Calculated properties

Calculations on N adatom on clean Rh(111) (adsorbate density 1.01 nm^-2) with r²SCAN+rVV10 yield a d_min(N_ads-Rh_surf) of 1.88 Å.